Relaxed structures from a DFT study of Re on Ga's site in GaAl7N8 (Cm)

They can include metastable forms and reference structures, such as a clean host or a free molecule. Learned potentials proposed many of the starting structures, and made any amorphous part.

A periodic cell (Al56Ga7N64Re, charge +1, atomic moments summing to 0.9 μB), relaxed in r2SCAN with forces of up to 0.11 eV/Å left:
128
Lattice="-10.0192 -6.2314 0.0014 10.0192 -6.2314 -0.0014 -0.0004 -6.2314 10.7936" pbc="T T T"
N -1.915 -9.338 0.002
N -7.013 -6.232 0.007
Al -5.034 -6.231 0.001
Al 5.016 -6.231 -0.001
N 8.18 -6.231 0.004
N -1.916 -3.124 0.001
Re -9.755 -6.225 0.07
Al -2.476 -10.905 0.913
Al 2.56 -10.858 0.933
Al -7.463 -7.837 0.934
N -4.43 -7.753 0.921
Al -2.527 -7.786 0.911
N 0.613 -7.804 0.926
Al 2.507 -7.773 0.908
Al 7.544 -7.788 0.911
N 5.65 -7.746 0.919
N -4.43 -4.709 0.921
Al -2.528 -4.676 0.91
N 0.613 -4.658 0.926
Al 2.506 -4.69 0.907
N 5.65 -4.716 0.918
N 0.628 -10.773 0.954
N 0.628 -1.688 0.95
Al -5 -10.91 2.699
N -1.896 -10.897 2.709
N 3.109 -10.905 2.714
Al 5.011 -10.906 2.712
N -6.911 -7.789 2.714
Al -5.009 -7.788 2.713
N -1.91 -7.792 2.699
Al -0.007 -7.782 2.703
N 3.117 -7.784 2.696
Al 5.019 -7.784 2.698
N 8.124 -7.798 2.708
N -1.91 -4.671 2.699
Al -0.007 -4.68 2.702
N 3.117 -4.679 2.696
Al -0.019 -10.88 2.76
Al 10.001 -7.814 2.754
Al -2.495 -12.463 3.601
N 0.59 -12.463 3.585
Al 2.498 -12.463 3.598
Al -7.494 -9.36 3.606
Al 7.496 -9.353 3.597
N -4.423 -9.347 3.598
Al -2.524 -9.341 3.598
N 0.627 -9.333 3.568
Al 2.525 -9.335 3.606
N 5.597 -9.347 3.596
N -4.391 -6.231 3.564
Al -2.496 -6.231 3.603
N 0.589 -6.231 3.598
Al 2.496 -6.231 3.592
N 5.636 -6.231 3.56
N 0.628 -3.13 3.567
N -1.904 -12.463 5.398
Al -0.001 -12.463 5.403
N 3.045 -12.463 5.394
Ga 5 -12.462 5.4
N -6.914 -9.345 5.402
Al -5.009 -9.348 5.4
N -1.962 -9.346 5.396
Ga -0.01 -9.344 5.401
N 3.105 -9.35 5.401
Al 5.011 -9.345 5.399
N 8.058 -9.348 5.394
Ga 10.009 -9.349 5.399
N -1.906 -6.231 5.402
Al 0 -6.231 5.396
N 3.05 -6.231 5.394
Ga 5.004 -6.231 5.394
Al -2.509 -14.017 6.301
N 0.61 -13.988 6.318
Al 2.507 -14.022 6.305
Al -7.511 -10.899 6.296
N -4.4 -10.873 6.321
Al -2.509 -10.909 6.301
N 0.61 -10.937 6.318
Al 2.507 -10.903 6.305
N 5.617 -10.872 6.32
Al 7.507 -10.909 6.299
N -4.403 -7.821 6.321
Al -2.513 -7.785 6.301
N 0.615 -7.757 6.314
Al 2.508 -7.795 6.295
N 5.619 -7.82 6.319
N 0.615 -4.705 6.313
N -1.908 -14.015 8.098
Al -0.008 -14.012 8.092
N 3.113 -14.02 8.098
Al 5.016 -14.017 8.1
N -6.91 -10.892 8.094
Al -5.01 -10.897 8.095
N -1.908 -10.911 8.098
Al -0.008 -10.914 8.092
N 3.112 -10.906 8.098
Al 5.015 -10.908 8.1
N 8.117 -10.904 8.095
Al 9.998 -10.882 8.065
N -1.903 -7.791 8.096
Al -0.022 -7.813 8.066
N 3.11 -7.803 8.092
Al 5.009 -7.797 8.093
Al -7.473 -12.463 8.944
N 0.636 -6.233 8.891
Al -2.5 -15.576 8.989
N 0.588 -15.579 8.993
Al 2.5 -15.57 8.987
N -4.446 -12.463 9.002
Al -2.53 -12.463 8.99
N 0.619 -12.463 8.958
Al 2.517 -12.463 8.992
N 5.626 -12.462 9.003
Al 7.537 -12.462 8.994
Al -2.501 -9.35 8.989
Al 2.499 -9.356 8.986
N -4.389 -9.347 8.956
N 0.587 -9.347 8.993
N 5.631 -9.347 8.955
N 3.059 -15.561 10.789
Ga 5.018 -15.56 10.787
Al -0.029 -15.502 10.773
N -1.978 -12.463 10.793
Ga -0.022 -12.462 10.789
N 3.111 -12.463 10.792
Al -0.03 -9.421 10.774
N 3.059 -9.364 10.788
Ga 5.018 -9.364 10.787

A periodic cell (Al56Ga7N64Re, charge +3, atomic moments summing to 0.9 μB), relaxed in r2SCAN:
128
Lattice="-10.0192 -6.2314 0.0014 10.0192 -6.2314 -0.0014 -0.0004 -6.2314 10.7936" pbc="T T T"
N -1.906 -9.346 0.003
N 3.045 -9.338 -0.001
Re -9.929 -6.237 0.023
N -6.946 -6.233 0.011
Al -4.979 -6.232 0.002
N -1.972 -6.232 -0.001
N 3.106 -6.232 0.003
Al 4.999 -6.231 0
N 8.208 -6.234 0.01
N -1.905 -3.119 0.003
N 3.043 -3.125 -0.001
N 0.598 -10.883 0.875
Al 2.632 -10.884 0.926
Al -7.389 -7.811 0.927
N -4.419 -7.763 0.928
Al -2.518 -7.78 0.919
N 0.613 -7.818 0.928
Al 2.508 -7.774 0.915
N 5.644 -7.743 0.92
N -4.419 -4.699 0.927
Al -2.518 -4.685 0.919
Al 2.507 -4.69 0.915
N 5.644 -4.719 0.919
N 0.613 -4.646 0.929
N 0.584 -1.582 0.887
Al -2.518 -10.838 0.957
Al 7.499 -7.861 0.956
Al -5.007 -10.911 2.712
N -1.879 -10.901 2.707
N 3.11 -10.907 2.712
Al 5.025 -10.905 2.721
N -6.912 -7.787 2.713
Al -4.995 -7.79 2.723
N -1.902 -7.794 2.702
Al -0.004 -7.78 2.707
N 3.118 -7.784 2.697
Al 5.012 -7.783 2.711
N 8.138 -7.794 2.707
N -1.903 -4.669 2.702
Al -0.005 -4.684 2.708
N 3.118 -4.679 2.697
Al -0.012 -14.035 2.804
Al -0.009 -10.891 2.797
Al -2.496 -12.462 3.615
N 0.605 -12.462 3.592
Al 2.517 -12.462 3.612
Al -7.481 -9.362 3.609
N -4.413 -9.352 3.6
Al 7.502 -9.361 3.609
Al -2.517 -9.334 3.61
N 0.639 -9.338 3.554
Al 2.539 -9.333 3.607
N 5.606 -9.342 3.599
N -4.384 -6.232 3.569
Al -2.488 -6.232 3.606
N 0.596 -6.232 3.598
Al 2.502 -6.232 3.595
N 5.644 -6.231 3.559
N 0.638 -3.126 3.556
Ga -5.007 -12.462 5.398
N -1.89 -12.463 5.399
Al 0.011 -12.461 5.417
N 3.057 -12.463 5.401
Ga 5.01 -12.462 5.406
Ga -10.018 -9.348 5.403
N -6.906 -9.345 5.403
Al -5 -9.347 5.405
N -1.945 -9.346 5.399
Ga 0.002 -9.345 5.401
N 3.113 -9.349 5.402
Al 5.019 -9.346 5.403
N 8.073 -9.348 5.399
N -1.896 -6.231 5.405
Al 0.006 -6.231 5.391
N 3.06 -6.231 5.393
Al -2.5 -14.016 6.302
N 0.621 -13.992 6.317
Al 2.518 -14.023 6.305
Al -7.493 -10.901 6.294
N -4.389 -10.873 6.32
Al -2.499 -10.909 6.302
N 0.622 -10.931 6.317
Al 2.519 -10.902 6.305
N 5.629 -10.873 6.326
Al 7.513 -10.908 6.291
N -4.39 -7.821 6.327
Al -2.505 -7.786 6.291
Al 2.527 -7.792 6.292
N 5.63 -7.82 6.318
N 0.629 -7.747 6.322
N 0.628 -4.714 6.322
Al -0.018 -17.067 8.049
Al -0.014 -7.854 8.05
N -1.899 -14.018 8.101
Al -0.001 -14.001 8.085
N 3.116 -14.018 8.102
N -6.907 -10.893 8.099
Al -4.995 -10.895 8.089
N -1.898 -10.908 8.101
Al 0 -10.922 8.084
N 3.115 -10.908 8.102
Al 5.01 -10.904 8.096
N 8.131 -10.909 8.104
Al -5.009 -7.79 8.097
N -1.884 -7.785 8.104
N 3.112 -7.801 8.098
Al 5.024 -7.799 8.087
Al 7.493 -12.465 8.922
Al -2.504 -15.569 8.987
N 0.595 -15.574 8.99
Al 2.507 -15.564 8.983
Al -7.379 -12.463 8.97
N -4.437 -12.463 8.996
Al -2.52 -12.463 8.986
N 0.622 -12.462 8.963
Al 2.518 -12.463 8.994
N 5.624 -12.463 9.01
Al -2.502 -9.356 8.986
Al 2.508 -9.361 8.982
N 5.631 -9.351 8.959
N -4.386 -9.343 8.96
N 0.596 -9.349 8.99
N 0.65 -6.221 9.009
Al -0.028 -15.484 10.748
Al -0.027 -9.445 10.747
Ga 5.014 -15.566 10.784
Ga -0.017 -12.464 10.789
Ga 5.014 -9.36 10.785

A periodic cell (Al56Ga7N64Re, charge -2), relaxed in r2SCAN with forces of up to 0.11 eV/Å left:
128
Lattice="-10.0192 -6.2314 0.0014 10.0192 -6.2314 -0.0014 -0.0004 -6.2314 10.7936" pbc="T T T"
N 3.062 -9.364 0
Ga -5.006 -9.342 0.01
N -6.826 -6.232 0.026
Al -4.945 -6.231 0.025
Ga 0.019 -6.231 0
N 3.133 -6.232 0.004
Ga -5.006 -3.12 0.009
N 3.061 -3.1 0
N 8.012 -6.231 0.095
Al -2.474 -10.911 0.918
Al 2.472 -10.934 0.906
Al -7.547 -7.761 0.907
N -4.358 -7.761 0.933
Al -2.468 -7.803 0.902
N 0.611 -7.848 0.9
Al 2.505 -7.796 0.894
N 5.625 -7.771 0.937
Al 7.546 -7.783 0.917
N -4.358 -4.701 0.932
Al -2.467 -4.66 0.902
Al 2.505 -4.667 0.895
N 5.625 -4.691 0.937
N 0.611 -4.615 0.901
N 0.619 -10.884 0.999
N 0.618 -1.578 0.999
Al -0.005 -14.004 2.704
N -1.907 -10.897 2.729
Al -0.005 -10.921 2.704
N 3.126 -10.914 2.706
N -6.894 -7.78 2.707
Al -5.002 -7.786 2.697
N -1.886 -7.796 2.701
Al 0.018 -7.808 2.684
N 3.104 -7.788 2.702
Al 5.007 -7.789 2.699
N 8.112 -7.798 2.728
Al -5.002 -4.677 2.697
N -1.886 -4.666 2.701
Al 0.017 -4.655 2.684
N 3.105 -4.676 2.702
Al 5.007 -4.674 2.698
Al -2.494 -12.463 3.599
N 0.591 -12.463 3.63
Al 2.489 -12.463 3.592
N 0.626 -9.353 3.57
Al 2.515 -9.356 3.593
Al -7.504 -9.338 3.594
N -4.421 -9.345 3.599
Al -2.514 -9.349 3.59
N 5.598 -9.349 3.597
Al 7.505 -9.345 3.589
N -4.37 -6.231 3.553
Al -2.473 -6.231 3.585
N 0.588 -6.231 3.592
Al 2.489 -6.231 3.595
N 5.623 -6.231 3.566
N 0.626 -3.109 3.57
N -1.899 -12.463 5.403
Al 0.009 -12.462 5.406
N 3.05 -12.463 5.394
N -6.919 -9.353 5.401
Al -5.016 -9.351 5.394
N -1.961 -9.352 5.381
Ga -0.005 -9.352 5.391
N 3.1 -9.341 5.4
Al 5.003 -9.343 5.393
N 8.058 -9.342 5.38
Ga 10.014 -9.342 5.39
Ga -5.02 -6.231 5.381
N -1.908 -6.231 5.386
Al 0.002 -6.231 5.41
N 3.04 -6.231 5.405
Ga 4.998 -6.231 5.401
Al -2.487 -14.02 6.299
N 0.621 -13.982 6.322
Al 2.519 -14.024 6.311
Al -7.532 -10.902 6.325
N -4.377 -10.872 6.307
Al -2.487 -10.905 6.299
N 0.621 -10.942 6.322
Al 2.519 -10.902 6.311
N 5.608 -10.872 6.297
Al 7.496 -10.902 6.274
N -4.412 -7.822 6.298
Al -2.523 -7.792 6.275
N 0.592 -7.778 6.32
Al 2.487 -7.792 6.323
N 5.643 -7.822 6.306
N 0.592 -4.684 6.32
N 8.065 -10.853 8.031
N -1.955 -7.842 8.032
Al -0.063 -17.071 8.126
Al -4.96 -14.043 8.088
N -1.891 -14.009 8.096
Al 0.017 -14.003 8.1
N 3.15 -14.015 8.095
N -6.831 -10.87 8.082
Al -4.96 -10.882 8.088
N -1.89 -10.917 8.096
Al 0.017 -10.923 8.1
N 3.15 -10.911 8.095
Al 5.064 -10.923 8.105
Al -0.063 -7.854 8.126
Al -4.955 -7.771 8.106
N 3.188 -7.825 8.081
N 0.938 -6.232 8.583
Al -2.486 -15.579 8.997
Al 2.524 -15.572 8.986
N 0.636 -15.522 8.964
Al -7.273 -12.463 8.985
N -4.404 -12.463 8.991
Al -2.496 -12.463 8.991
N 0.647 -12.463 8.954
Al 2.548 -12.463 8.997
N 5.674 -12.463 8.993
N 0.635 -9.404 8.964
Al 2.524 -9.354 8.986
N -4.37 -9.346 8.967
Al -2.486 -9.348 8.997
N 5.649 -9.348 8.966
Al 7.726 -12.463 9.05
Re 0.149 -6.231 10.21
Al 0.006 -15.703 10.764
N -1.903 -15.579 10.792
N -1.946 -12.463 10.79
Al 5.076 -12.463 10.787
N -1.903 -9.347 10.792
Al 0.006 -9.223 10.765

A periodic cell (Al28Ga3N32Re, charge +4), relaxed in HSE06 with forces of up to 0.21 eV/Å left:
64
Lattice="-5.0094 -6.2314 -5.3961 5.0094 -6.2314 5.3961 -5.0098 -6.2314 5.3975" pbc="T T T"
Al -5.041 -7.787 -2.584
Al -7.52 -9.355 -1.796
N -4.386 -9.344 -1.847
Al -2.498 -9.341 -1.808
N -4.41 -6.23 -1.8
Al -2.5 -6.23 -1.797
Al -2.498 -3.119 -1.808
N -6.918 -12.461 0.002
N -6.967 -9.349 -0.001
Ga -5.006 -9.341 -0.013
N -1.902 -9.342 -0.003
N -1.947 -6.23 -0.007
Ga -0.005 -6.23 0.002
N -1.902 -3.118 -0.003
N 0.578 -10.961 0.86
Al -7.369 -10.895 0.913
N -4.388 -10.938 0.911
N -4.393 -7.754 0.92
Al -2.501 -7.768 0.901
N 0.619 -7.825 0.927
Al -2.501 -4.692 0.901
N 0.618 -4.635 0.927
N 0.577 -1.498 0.86
Al -2.536 -10.79 0.966
Al -5.043 -7.888 2.638
N -6.912 -14.017 2.698
Al -5.001 -13.995 2.705
N -1.896 -14.024 2.702
N -6.912 -10.905 2.699
Al -5.001 -10.928 2.705
N -1.896 -10.899 2.702
N -1.909 -7.79 2.7
Al 0.001 -7.799 2.694
N -1.91 -4.669 2.7
Al 0.001 -4.66 2.694
Al -0.032 -10.904 2.813
N 0.624 -9.347 3.549
Al 2.458 -6.23 3.462
N -4.414 -15.571 3.593
N -4.388 -12.461 3.568
Al -2.504 -12.461 3.609
N -4.414 -9.351 3.593
Al -2.51 -9.336 3.6
Al -2.345 -6.23 3.582
N 0.596 -6.23 3.597
N -4.425 -6.23 3.669
Al -5.042 -15.472 5.341
Al -5.042 -9.451 5.342
N -1.903 -12.461 5.396
Al -0.005 -12.461 5.41
Ga 0.003 -9.35 5.383
N -1.958 -9.342 5.395
Re -4.978 -6.227 5.394
Al 0.027 -6.23 5.392
N 3.232 -6.23 5.393
Al -2.501 -14.012 6.283
Al -2.501 -10.911 6.283
N 0.616 -10.937 6.317
Al -2.36 -7.796 6.309
N 0.621 -7.753 6.307
Al 2.472 -7.901 6.362
Al -0.034 -10.803 8.035
N -1.897 -14.018 8.097
N -1.897 -10.905 8.096

A periodic cell (Al28Ga3N32Re, charge +3, net moment 1 μB), relaxed in HSE06:
64
Lattice="-5.0094 -6.2314 -5.3961 5.0094 -6.2314 5.3961 -5.0098 -6.2314 5.3975" pbc="T T T"
Al -5.031 -7.794 -2.61
Al -7.52 -9.354 -1.8
N -4.384 -9.347 -1.845
Al -2.494 -9.345 -1.806
N -4.411 -6.23 -1.811
Al -2.501 -6.23 -1.799
Al -2.494 -3.114 -1.806
Re -9.955 -12.461 0.021
N -6.939 -12.461 0.008
N -1.816 -12.461 0.007
N -6.967 -9.346 0
Ga -5.005 -9.342 -0.009
N -1.909 -9.343 -0.002
N -1.951 -6.23 -0.006
Ga -0.005 -6.23 -0.003
N -1.909 -3.116 -0.002
Al -7.406 -10.888 0.917
N -4.389 -10.939 0.909
N 0.574 -10.896 0.86
Al -2.522 -10.832 0.949
N -4.395 -7.753 0.92
Al -2.502 -7.775 0.902
N 0.617 -7.818 0.923
Al -2.502 -4.685 0.902
N 0.617 -4.641 0.923
N 0.575 -1.564 0.86
N -6.911 -14.018 2.699
Al -5 -14.001 2.699
N -1.893 -14.025 2.703
N -6.911 -10.905 2.699
Al -5 -10.921 2.699
N -1.893 -10.897 2.704
Al -5.034 -7.851 2.656
N -1.901 -7.791 2.699
Al 0.004 -7.792 2.695
N -1.901 -4.668 2.699
Al 0.004 -4.667 2.695
Al -0.022 -10.897 2.787
Al 2.48 -6.23 3.521
N -4.416 -15.574 3.586
N -4.387 -12.461 3.562
Al -2.498 -12.461 3.605
N -4.416 -9.349 3.586
Al -2.511 -9.337 3.596
N 0.625 -9.344 3.551
N -4.377 -6.23 3.633
Al -2.39 -6.23 3.577
N 0.599 -6.23 3.602
Al -5.042 -15.484 5.346
Al -5.042 -9.438 5.346
N -1.901 -12.461 5.395
Al -0.001 -12.461 5.403
N -1.958 -9.345 5.396
Ga 0.004 -9.349 5.387
Al 0.013 -6.23 5.392
Al -2.501 -14.008 6.291
Al -2.501 -10.914 6.291
N 0.614 -10.939 6.316
Al 2.487 -7.859 6.346
Al -2.396 -7.803 6.313
N 0.621 -7.752 6.305
N -1.897 -14.014 8.099
N -1.897 -10.908 8.099
Al -0.025 -10.84 8.052

A periodic cell (Al28Ga3N32Re, charge +2, net moment 2 μB), relaxed in HSE06:
64
Lattice="-5.0094 -6.2314 -5.3961 5.0094 -6.2314 5.3961 -5.0098 -6.2314 5.3975" pbc="T T T"
Al -5.03 -7.798 -2.633
N -4.382 -9.35 -1.84
Al -2.489 -9.345 -1.803
N -4.415 -6.23 -1.809
Al -2.505 -6.23 -1.802
Al -2.489 -3.114 -1.803
N -6.967 -12.461 0.003
Al -5.012 -12.461 0
N -6.961 -9.342 -0.003
Ga -5.006 -9.346 -0.008
N -1.905 -9.345 0
Al -5.006 -6.23 0.001
N -1.953 -6.23 -0.004
Ga -0.006 -6.23 -0.003
N -1.905 -3.114 0
Al -7.443 -10.879 0.92
N -4.393 -10.94 0.912
Al -2.508 -10.867 0.924
N 0.607 -10.869 0.917
N -4.393 -7.757 0.913
Al -2.5 -7.783 0.9
N 0.617 -7.815 0.923
Al -2.5 -4.676 0.9
N 0.617 -4.644 0.923
N 0.607 -1.59 0.917
N -6.905 -14.017 2.703
Al -4.999 -14.006 2.702
N -1.901 -14.024 2.701
N -6.905 -10.905 2.703
Al -4.998 -10.916 2.702
N -1.901 -10.898 2.701
Al -5.031 -7.839 2.657
N -1.898 -7.793 2.697
Al 0.007 -7.79 2.698
N -1.898 -4.667 2.697
Al 0.007 -4.669 2.698
Al -0.021 -10.893 2.763
N -4.418 -15.578 3.594
Al -2.512 -15.581 3.593
N -4.385 -12.461 3.563
Al -2.495 -12.461 3.602
N -4.418 -9.345 3.594
Al -2.512 -9.341 3.593
N 0.627 -9.341 3.556
N -4.392 -6.23 3.557
Al -2.421 -6.23 3.564
N 0.595 -6.23 3.606
Al 2.49 -6.23 3.553
Al -5.029 -15.513 5.371
N -1.899 -12.461 5.395
Al -5.029 -9.41 5.371
N -1.952 -9.349 5.393
Ga 0.003 -9.345 5.388
Re -4.903 -6.23 5.393
N 3.154 -6.23 5.396
Al -2.5 -14.008 6.292
Al -2.5 -10.914 6.292
N 0.616 -10.934 6.309
Al -2.434 -7.812 6.316
N 0.616 -7.751 6.309
Al 2.501 -7.824 6.32
N -1.901 -14.015 8.096
N -1.901 -10.907 8.096
Al -0.021 -10.852 8.053

A periodic cell (Al28Ga3N32Re, charge +1, net moment 1 μB), relaxed in HSE06:
64
Lattice="-5.0094 -6.2314 -5.3961 5.0094 -6.2314 5.3961 -5.0098 -6.2314 5.3975" pbc="T T T"
Al -5.035 -7.808 -2.651
N -4.384 -9.353 -1.836
Al -2.492 -9.348 -1.802
N -4.419 -6.23 -1.82
Al -2.509 -6.23 -1.808
Al -2.492 -3.112 -1.801
N -7.015 -12.461 0.004
N -1.843 -12.461 0
N -6.956 -9.335 -0.007
Ga -5.003 -9.348 -0.006
N -1.916 -9.344 0
Al -0.03 -9.279 -0.025
Al -5.006 -6.23 -0.002
N -1.962 -6.23 -0.006
Ga -0.013 -6.229 -0.009
Al -0.03 -3.179 -0.025
N -1.916 -3.115 0
Re -9.758 -12.456 0.067
Al -7.465 -10.86 0.929
N -4.395 -10.943 0.91
Al -2.487 -10.909 0.904
N 0.621 -10.788 0.943
N -4.398 -7.759 0.91
Al -2.507 -7.788 0.902
N 0.613 -7.804 0.917
Al -2.507 -4.671 0.902
N 0.613 -4.655 0.917
N 0.621 -1.67 0.94
N -6.9 -14.018 2.706
Al -4.995 -14.012 2.697
N -1.908 -14.027 2.703
N -6.9 -10.904 2.706
Al -4.994 -10.91 2.697
N -1.908 -10.895 2.703
Al -0.027 -10.883 2.749
Al -5.036 -7.806 2.669
N -1.891 -7.795 2.694
Al 0.011 -7.785 2.699
N -1.891 -4.665 2.695
Al 0.011 -4.675 2.699
N -4.383 -6.231 3.504
Al -2.471 -6.23 3.547
N -4.422 -15.582 3.591
Al -2.516 -15.584 3.59
N -4.386 -12.461 3.559
Al -2.493 -12.461 3.596
N -4.423 -9.341 3.591
Al -2.516 -9.339 3.59
N 0.626 -9.338 3.561
N 0.597 -6.23 3.608
Al 2.521 -6.229 3.598
N -1.899 -12.461 5.391
N -1.946 -9.355 5.389
Ga 0.006 -9.343 5.391
Al -0.015 -6.23 5.394
Al -2.503 -14.006 6.294
Al -2.503 -10.917 6.293
N 0.612 -10.933 6.306
Al -2.458 -7.831 6.325
Al 2.524 -7.782 6.3
N 0.615 -7.748 6.307
N -1.912 -14.018 8.092
N -1.911 -10.905 8.092
Al -0.026 -10.887 8.066

A periodic cell (Al28Ga3N32Re, charge -1, net moment 5 μB), relaxed in HSE06 with forces of up to 0.13 eV/Å left:
64
Lattice="-5.0094 -6.2314 -5.3961 5.0094 -6.2314 5.3961 -5.0098 -6.2314 5.3975" pbc="T T T"
Al -4.992 -7.784 -2.713
N -4.372 -9.351 -1.838
Al -7.508 -9.35 -1.815
Al -2.48 -9.348 -1.81
N -4.402 -6.23 -1.799
Al -2.502 -6.23 -1.809
Al -2.481 -3.111 -1.81
N -6.946 -9.337 -0.022
Ga -5.008 -9.338 -0.016
N -1.903 -9.343 -0.003
Al -4.995 -6.23 -0.002
N -1.951 -6.23 -0.006
N -1.904 -3.116 -0.004
Al -7.465 -10.904 0.899
N -4.42 -10.909 0.929
Al -2.532 -10.879 0.907
N -4.391 -7.763 0.902
Al -2.499 -7.79 0.899
N 0.62 -7.812 0.89
Al -2.499 -4.669 0.899
N 0.62 -4.648 0.89
N 0.706 -10.773 0.973
N 0.706 -1.686 0.973
N -6.888 -14.014 2.711
Al -4.999 -14.022 2.704
N -1.893 -14.027 2.691
N -6.888 -10.908 2.711
Al -4.999 -10.901 2.704
N -1.893 -10.895 2.691
Al 0.017 -10.907 2.683
Al -4.997 -7.782 2.7
N -1.872 -7.807 2.681
Al 0.016 -7.802 2.671
N -1.872 -4.652 2.681
Al 0.016 -4.657 2.671
N -4.276 -6.23 3.411
N -4.369 -12.461 3.548
N 0.568 -6.23 3.55
N -4.399 -15.575 3.584
Al -2.472 -12.461 3.578
N -4.399 -9.348 3.584
Al -2.499 -9.341 3.581
N 0.637 -9.34 3.559
Al -2.429 -6.23 3.575
Al 2.467 -6.229 3.553
Al -4.997 -15.597 5.384
Ga -5.008 -12.461 5.382
N -1.894 -12.461 5.382
N -1.937 -9.353 5.374
Ga 0.001 -9.354 5.38
Al -4.997 -9.325 5.384
N -1.857 -6.23 5.388
Al 0.061 -6.23 5.387
N 2.793 -6.23 5.385
Re 4.876 -6.23 5.354
Al -2.498 -14.019 6.278
Al -2.498 -10.903 6.278
N 0.618 -10.928 6.298
Al -2.456 -7.787 6.295
N 0.589 -7.782 6.325
Al 2.478 -7.811 6.303
N -1.902 -14.015 8.073
N -1.901 -10.907 8.073
Al 0.012 -10.909 8.096

A periodic cell (Al28Ga3N32Re, charge -2), relaxed in HSE06 with forces of up to 0.16 eV/Å left:
64
Lattice="-5.0094 -6.2314 -5.3961 5.0094 -6.2314 5.3961 -5.0098 -6.2314 5.3975" pbc="T T T"
Al -4.996 -7.745 -2.763
Al -7.523 -9.374 -1.787
N -4.385 -9.327 -1.847
Al -2.492 -9.333 -1.81
N -4.418 -6.23 -1.776
Al -2.515 -6.23 -1.801
Al -2.492 -3.126 -1.81
N -6.773 -12.461 0.003
N -6.944 -9.361 -0.01
Ga -5.009 -9.316 -0.003
N -1.92 -9.293 0.001
N -1.954 -6.23 0
N -1.919 -3.167 0.001
Al -7.471 -10.948 0.891
N 0.706 -10.896 0.919
Al -2.503 -10.817 0.949
Al -2.515 -7.766 0.921
N 0.604 -7.843 0.881
N -4.407 -7.742 0.95
Al -2.515 -4.694 0.921
N 0.604 -4.617 0.881
N 0.706 -1.564 0.919
N -4.401 -10.869 0.952
Al 0.013 -10.946 2.633
N -1.906 -14.053 2.745
N -6.891 -14.004 2.716
Al -5.005 -14.035 2.714
N -6.891 -10.918 2.716
Al -5.005 -10.888 2.714
N -1.906 -10.869 2.745
N -1.879 -7.795 2.696
Al 0.009 -7.812 2.669
N -1.879 -4.664 2.696
Al 0.009 -4.648 2.669
Al -5.006 -7.736 2.783
N 0.624 -9.364 3.549
N 0.584 -6.23 3.504
Al 2.494 -6.23 3.479
N -4.414 -15.585 3.6
N -4.379 -12.461 3.551
Al -2.481 -12.461 3.586
N -4.414 -9.337 3.6
Al -2.514 -9.317 3.609
N -4.286 -6.23 3.582
Al -2.444 -6.23 3.637
Al -5.007 -15.68 5.395
Ga -5.012 -12.461 5.391
N -1.915 -12.461 5.394
Al -0.002 -12.461 5.417
Ga 0.001 -9.375 5.393
N -1.935 -9.33 5.386
Al -5.007 -9.243 5.395
Al 0.189 -6.23 5.389
N 2.536 -6.23 5.378
Re 4.384 -6.23 5.392
Al -2.515 -14.044 6.264
Al -2.515 -10.878 6.264
N 0.602 -10.949 6.346
Al 2.506 -7.873 6.345
N 0.609 -7.822 6.348
Al -2.462 -7.743 6.287
N -1.916 -14.047 8.041
N -1.916 -10.875 8.041
Al 0.004 -10.955 8.179

A periodic cell (Al28Ga3N32Re, charge -3, net moment 1 μB), relaxed in HSE06 with forces of up to 0.16 eV/Å left:
64
Lattice="-5.0094 -6.2314 -5.3961 5.0094 -6.2314 5.3961 -5.0098 -6.2314 5.3975" pbc="T T T"
Al -5.021 -7.728 -2.783
Al -7.529 -9.377 -1.785
N -4.396 -9.32 -1.844
Al -2.506 -9.328 -1.814
N -4.417 -6.23 -1.768
Al -2.518 -6.229 -1.797
Al -2.497 -3.119 -1.806
Al -0.015 -9.481 -0.013
N -6.948 -9.359 -0.006
Ga -5.013 -9.314 -0.004
N -1.936 -9.296 0.001
N -1.966 -6.227 0.008
Ga -0.013 -6.238 -0.005
N -1.927 -3.153 0.004
Al -0.004 -3.001 -0.001
Al -7.448 -10.952 0.894
N 0.735 -10.889 0.931
Al -2.51 -10.847 0.929
N 0.598 -7.856 0.869
Al -2.524 -7.771 0.925
N -4.415 -7.742 0.945
Al -2.525 -4.679 0.93
N 0.594 -4.624 0.866
N 0.753 -1.615 0.949
N -4.42 -10.856 0.964
Al 0.001 -10.965 2.622
N -6.882 -13.999 2.728
Al -4.999 -14.043 2.717
N -6.89 -10.915 2.727
Al -5.007 -10.883 2.721
N -1.917 -10.874 2.738
N -1.868 -7.805 2.689
Al 0.018 -7.816 2.661
N -1.867 -4.655 2.694
Al 0.019 -4.645 2.662
N -1.926 -14.053 2.765
Al -5.012 -7.73 2.789
N 0.622 -9.372 3.545
N -4.232 -6.235 3.516
N 0.578 -6.232 3.478
Al 2.527 -6.2 3.53
N -4.413 -15.591 3.603
N -4.384 -12.461 3.553
Al -2.49 -12.461 3.589
N -4.412 -9.334 3.603
Al -2.514 -9.318 3.601
Al -2.409 -6.23 3.628
N -1.923 -12.461 5.396
Al -0.009 -12.458 5.423
Ga 0.007 -9.378 5.395
N -1.929 -9.335 5.372
N -1.743 -6.233 5.398
Al 0.258 -6.234 5.384
N 2.453 -6.219 5.381
Re 4.425 -6.23 5.383
Al -2.522 -14.044 6.271
Al -2.527 -10.873 6.256
Al -2.433 -7.75 6.29
Al 2.536 -7.812 6.339
N 0.594 -10.95 6.351
N 0.603 -7.838 6.358
N -1.925 -14.039 8.048
N -1.941 -10.853 8.022
Al -0.024 -10.968 8.209
